Formula	Case	Method	d(Si–Cl) at the TS (bond formed) [Å]	TS bond length of the Si–Cl bond that is cleaved [Å]	Lower bound on the TS imaginary frequency [cm⁻¹]
Cl-terminated Si(001)-(2×1)	reaction SiH3(g) + Cl* → SiH3Cl(g) (abstraction by a radical) at a surface Si atom, surface cell area 2.36 nm²	r2SCAN+rVV10	2.67	2.18	186